Simulation summary

Crystal	Symmetry	System	Theory	Remark	Result
gas-phase dissociative electron attachment e⁻ + CoCp(vtms) → CoCp⁻ + SiMe3(vinyl)	-	vtms: vinyltrimethylsilane	r²SCAN-D4//ωB97X-D3(BJ)	not checked against measurements; a structure keeps a stray imaginary mode	thermodynamic threshold (T = 0 K) 1.35 eV
HCHO* → CH2* + O* on Si-terminated HfSi(210) (b < c < a)	-	-	optB88-vdW//rev-vdW-DF2	the same calculation in rev-vdW-DF2 missed its lab check	activation barrier relative to the adsorbed reactant 0.70 eV; ETS relative to the gas-phase reactant -1.19 eV
c-Ge (Fd-3m) at a substitutional V doping level of 6.8×10²⁰ cm⁻³ (atomic fraction 1.56%)	-	periodic dopants in charge state q = 0, undoped lattice parameters from r2SCAN, w/o SOC, CB edge taken as Ec(L)	HSE06 on r²SCAN geometries	not checked against measurements	Ec(Γ) − E_CBM in the undoped host -0.042 eV; conduction valley shift (EΓ − Ec)_doped − (EΓ − Ec)_undoped 0.020 eV; EΔ − E_CBM (undoped, valley at k = 0.81 kX) 0.322 eV
α-germanium	-	Au_Ge, at the measured lattice, charge 0, spin 1/2, about Cs symmetry, nucleus: Ge with 4 Ge at 2.43 to 2.46 Å, 4.73 Å from the atom with the most spin, mean of 2 alike	hybrid DFT (HSE06)	sensitive to the k-mesh; rough, as it's sensitive to the k-mesh; the isotropic part lacks core polarization	⁷³Ge hyperfine principal value A1 (ordered by increasing magnitude) -4.81 MHz; ⁷³Ge A-tensor principal component (second largest in magnitude) -4.86 MHz; germanium-73 hyperfine interaction along the principal axis of strongest coupling -8.22 MHz
an O vacancy near the interface of amorphous Al2O3 on monolayer MoS2	-	2.1 Å into the amorphous Al2O3 from interface 1, total charge +1, reaction: H in the O vacancy → the vacancy + H on a nearby anion	HSE06+D3(BJ)	one path at one site in one model; an end point may not be fully relaxed; may include a change elsewhere in the stack; not checked against measurements	forward energy barrier 2.31 eV; reverse barrier 1.54 eV; reaction energy, ΔE 0.78 eV
single Ga atom adsorbed on clean InP(110)	-	-	DFT-PBEsol	the same calculation in r2SCAN+rVV10 missed its lab check on metal adatoms	atomic adsorption energy with respect to the isolated atom (negative means binding) -2.262 eV
diantimony tritelluride	-	Te recoil, tetradymite structure, 3 bonded Sb neighbours, 140-atom simulation cell, 0 K, lattice from r2SCAN+rVV10, PKA velocity along [-0.48 1 -0.52 -0.01], misaligned 46° from the nearest bond direction, straight-line closest approach 0.2 Å to the Te atom 4.3 Å downstream, single MD trajectory after a 14.3 eV recoil	r²SCAN molecular dynamics	-	number of surviving Sb vacancies 0.00; number of surviving Te vacancies 1; total number of atoms left in interstitial, off-lattice or antisite positions 2; number of same-species replacements 1; final PKA distance d_final from its starting site 4.0 Å
glassy Ga2O3	-	O atom (bonded to 3 Ga at 1.89 to 1.92 Å) (the lower in coupling of 2 such), quenched sample no. 8, free of defects	DFT (r2SCAN)	such values missed their lab check; a learned potential made the glass	C_Q(¹⁷O) 5.56 MHz; ηQ 0.08
orthorhombic hafnium(IV) oxide	No. 29	N_O–H_i, charge +1, spin 1/2, on the O site with 3 Hf at a mean 2.10 Å, about C1 symmetry, nucleus: Hf with 6 O at 2.02 to 2.21 Å and 1 N at 2.49 Å, 2.49 Å from the atom with the most spin	PBEsol on HSE06 geometries	this charge is never the stable one; the electron may be partly the host's own	Voronoi spin population of the atom 0.023 electrons
amorphous SiO2 with 4.1 OH per nm²	-	reaction (O)2BCl* + H2O → (O)2B(OH)* + HCl (co-reactant's ligand exchange; following O-H* + BCl3 → O-BCl2* + HCl and then O-H* + O-BCl2* → (O)2BCl* + HCl; the grafted B is bonded to two O of the surface), 1.45 nm² cell	r²SCAN+rVV10	one patch of a glass that a learned potential made	position of the slab's highest filled level on the vacuum scale following the reaction and release of any volatile product -8.00 eV; vacuum-referenced LUMO level of the slab after the step and desorption of any gaseous product -1.61 eV; change in outward dipole moment per cell from the pre-reaction to the post-reaction surface (any gaseous product removed) 0.43 e Å
decomposition of surface-bound HCOOH to surface-bound COOH and H on Ru(0001) with 5.9 coadsorbed Cl atoms per nm²	-	slab cell with a surface area of 1.02 nm²	optB88-vdW//rev-vdW-DF2	not checked against measurements	energy of reaction with all species adsorbed separately -0.15 eV
single Ti adatom on 2% biaxially tensile-strained freestanding monolayer 2H-WSe2	-	-	dielectric-dependent range-separated hybrid r²SCAN	-	stable defect charge q (EF = midgap) 0.00 e; upper limit of the stable charge-state range 2 e; minimum stable defect charge q_min 0.00 e
bilayer of GaSe-type Ga2SSe (Se-Ga-Ga-S from the bottom) on PtSe2 in AbC BaaB stacking	-	site order bottom to top, uppercase = anion, coherently strained layers	optB86b-vdW	not checked against measurements	out-of-plane potential difference (top minus bottom, in vacuum) -141.6 mV; ω_shear (rigid layers) 15.1 1/cm; rigid-layer breathing mode frequency 26.3 1/cm
(100)-oriented HfF4 surface	-	reaction Hf(NH2)2* + 2 F* → Hf vacancy + HfF2(NH2)2(g) at a top Hf atom (originally bonded to 6 F), 1.52 nm² slab cell	ωB97M-V//r²SCAN+rVV10	not checked against measurements	energy to desorb the etch product 4.44 eV
amorphous gallium zinc oxide with an atomic Ga:Zn ratio of 1:2	-	O atom (of a hydroxyl; neighbours Ga at 1.91 Å (which has 4 O), Zn at 2.06 Å (4 O), Zn at 2.15 Å (4 O); H at 0.980 Å; 0.98 Å from the defect) at interstitial H (charge -1; as a hydroxyl; nearest metals Ga at 2.4 Å, Zn at 2.4 Å, Zn at 2.5 Å, Zn at 2.6 Å and Zn at 2.7 Å)	DFT (r2SCAN)	such values missed their lab check; a learned potential made the glass; metals trap two of the electrons, and in HSE06 such forms are almost never as stable as charge +1	C_Q(¹⁷O) -5.43 MHz; ηQ 0.84
wurtzite gallium mononitride	-	In_Ga–V_Ga, charge -3, atom: In with 4 N at 2.03 to 2.16 Å, part of the defect	HSE06 ΔSCF on r²SCAN geometries	such values missed their lab check, which had only other elements	In 3d core-level binding energy shift relative to substitutional In on the Ga site in charge state 0 -1.40 eV
rutile titanium(IV) oxide	No. 136	Ir_Ti, charge -1, atom: O with 2 Ti at 1.93 Å and 1 Ir at 2.00 Å, 2.0 Å from the defect	HSE06 ΔSCF on r²SCAN geometries	such values missed their lab check	EB(O 1s) − EB(O 1s, perfect crystal) 0.21 eV
rhombohedral LaAlO3	R-3c	N on O's site next to interstitial H, in its lowest form at each charge	hybrid DFT (HSE06)	the pair may not be bound; not checked against measurements	(0/2-) transition level above the valence band 5.14 eV
Ti2AlN	P63/mmc	Re migration by the vacancy mechanism, on Al's site, paired with a vacancy of Al	PBEsol on r²SCAN geometries	not checked against measurements	solute–vacancy binding enthalpy at 0 K (positive when the pair is bound) 0.02 eV
exchange reaction SiH2I2(g) + SiCl4(g) → SiHClI2(g) + SiHCl3(g)	-	-	transition-state theory with Eckart tunneling on r²SCAN-D4//ωB97X-D3(BJ)	not checked against measurements	log₁₀ of the second-order rate constant (cm³ molecule⁻¹ s⁻¹) in the infinite-pressure limit at 100 °C -38.9; log₁₀ of the second-order rate constant (cm³ molecule⁻¹ s⁻¹) in the infinite-pressure limit at 200 °C -33.9; log₁₀ of the second-order rate constant (cm³ molecule⁻¹ s⁻¹) in the infinite-pressure limit at 300 °C -30.7; log₁₀ of the second-order rate constant (cm³ molecule⁻¹ s⁻¹) in the infinite-pressure limit at 400 °C -28.4
trigonal tungsten hemicarbide	No. 162	Fe_i migration	PBEsol on r²SCAN geometries	not checked against measurements	migration barrier within the (001) plane 1.84 eV; migration barrier in all three dimensions 1.85 eV; solution energy at the highest saddle point, relative to bulk Fe 4.76 eV
elementary step *NH3 → *NH2 + *H on Ir(211) in the presence of 1.6 adsorbed MeCp per nm²	-	slab cell with a surface area of 1.82 nm²	RPBE//rev-vdW-DF2	any barrier to entering the layer is left out	ETS relative to the gas-phase reactant 0.33 eV
aqueous-phase scission of the indium–arsenic bond in In(OH)2(H2O)-AsH2 (a molecular model for InAs) by the OH⁻ ion	-	without additional explicit water molecules, etchant 1 mol L⁻¹, hydrolysis route	ωB97M-V/SMD//B3LYP-D4	this method missed its lab check; the metal has fewer neighbors than in many solids, so may react far more easily than its film; the metal may hold too few waters; with so few waters the barrier may be far off; ωB97M-V's barriers on metals are below measured ones	Gibbs free energy of activation ΔG‡ at 25 °C for the greatest climb from the reactants or any previously reached minimum 104.8 kJ mol⁻¹; log10 of the pseudo-first-order Eyring rate constant per bond in s⁻¹ at 25 °C and 1 mol/L etchant -5.6
C on N's site with added H near the interface of Al2O3 on GaN(0001)	-	4.1 Å into the GaN from interface 1, the Ga face, (0001), of GaN against Al2O3	hybrid DFT (HSE06)	one site in one model; not checked against measurements	Eb,H (positive if bound) w.r.t. interstitial H 5.1 Å into GaN at EF = EV(GaN) 0.24 eV; H binding energy, interstitial reference 5.1 Å into the GaN (positive = bound), EF at the GaN midgap 1.06 eV; dissociation energy to interstitial H 5.1 Å inside the GaN, Fermi level at the bottom of the GaN conduction band 0.37 eV
amorphous In-Ga-Zn oxide (In:Ga:Zn = 1:3:6)	-	Ga atom (neighbours O at 1.81, 1.83, 1.86 and 1.91 Å; nearest metal Zn at 2.88 Å), defect-free, quenched sample 5	HSE06 ΔSCF on r²SCAN geometries	not checked against measurements; a learned potential made the glass	core-electron binding energy shift ΔCEBE of Ga 2p from the Ga mean in the defect-free film 0.19 eV
the reaction Ti(CH3CH(CH3)O)3(CH3C(CH3)O)* → Ti(CH3CH(CH3)O)3* + CH3C(CH3)O* on Si/Ti-terminated Ti5Si3(0001)	-	-	RPBE//rev-vdW-DF2	this method puts whole depositions too far uphill; the program warned about an electronic state	energy of reaction with all species adsorbed separately -1.70 eV
gaseous InMe2(iPr-amd)	-	name: (N,N'-diisopropylacetamidinato)dimethylindium	ωB97M-V//ωB97X-D3(BJ)	-	contribution of nitrogen 2p atomic orbitals to the molecular orbital that loses an electron on vertical ionization 87 %; contribution of carbon 2p atomic orbitals to the molecular orbital that loses an electron on vertical ionization 7 %; rms radius of the hole orbital for vertical ionization 1.9 Å
wurtzite ZnO	P63mc	N on O's site next to a vacancy of O, charge +1, Cs symmetry, local vibrational mode: the 3rd highest of 3 found about its light atoms, mostly of atoms other than the defect's N, in a phonon gap	HSE06 at r²SCAN's lattice	its lab check passed, but had no case like this	harmonic vibrational frequency 284 1/cm
gaseous BH2(OtBu)	-	name: (tert-butoxy)borane	G0W0@ωB97X-D3(BJ)//ωB97X-D3(BJ)	-	binding energy of occupied level 13 counted down from the HOMO, degenerate levels counted once 19.8 eV
the reaction Hf(N(CH3)2)(NH3)(Cp)* → Hf(NH3)(Cp)* + N(CH3)2* on Hf/N-terminated HfN(100)	-	-	harmonic transition-state theory on r²SCAN+rVV10//rev-vdW-DF2	the same calculation in rev-vdW-DF2 missed its lab check on barriers	base-10 logarithm of the forward reaction rate constant in s⁻¹ at 200 °C 1.1; base-10 logarithm of the forward reaction rate constant in s⁻¹ at 300 °C 3.4; base-10 logarithm of the forward reaction rate constant in s⁻¹ at 400 °C 5.0; log₁₀(k_−1/s⁻¹), reverse step, per site with θ = 1 for each reacting adsorbate, T = 300 °C 5.9
β-trisilicon tetranitride	-	P_Si–O_i, overall spin moment 1 μB when the defect charge is 0, 0 μB when it is -1	hybrid DFT (HSE06)	it has rearranged away from the named sites	(0/-) acceptor level above the valence band 1.64 eV; (0/-) acceptor level below the conduction band 4.13 eV
aqueous cleavage of the B-O bond of BF2-OSi(OH)3 (a cluster model of borosilicate glass) by F⁻ with NH4⁺	-	3 additional explicit water molecules, 1 M preassociated etchant, associative pathway	ωB97M-V/SMD//B3LYP-D4	this method missed its lab check	relative Gibbs energy of the pre-reactive complex (25 °C, separated reactants as zero) 12.2 kJ mol⁻¹; G_rel of the intermediate (adduct, 25 °C, separated reactants as reference) -51.4 kJ mol⁻¹; Gibbs energy of the second transition state relative to the separated reactants (B-F forms, B-O breaks and H transfer, 25 °C) 30.5 kJ/mol; relative Gibbs energy of the post-reaction complex (25 °C, separated reactants as zero) -67.3 kJ mol⁻¹